Simulation summary

RPBE-D3//r²SCAN+rVV10 gives GaMe3 adsorbed on Si(100)-(2×1), with one F on each dimer atom (coverage 0.85 per nm², reacted: split into GaC2H6 (on Si) and CH3 (on Si), 1 Ga-C bond opened) (remark: not checked against measurements; other products may be lower) a reactive adsorption energy from the gas (negative if exothermic) of -0.77 eV.